Q: What does r²SCAN give for Re2O7 [Cmc2_1]?
A: The density is 6.73 g/cm³, the energy above the lowest-energy combination of other phases is 54 meV/atom and the atomization energy per atom is 5.47 eV per atom.
Experiment gives Re2O7 (P212121) a density of 6.1 g/cm³ (298 K). Experiment gives Re2O7 (rhombic, P212121) a cohesive energy of 5.2299 eV per atom (0 K).

Task: estimate the r²SCAN result for SrBeSi [P6_3/mmc].
Answer: calculated band gap 0.00 eV